OsTcO6 (space group P4/mmm), at 4 GPa | DFT (PBEsol) (remark: doubtful) | longest Os bond length in the first coordination shell 1.849 angstrom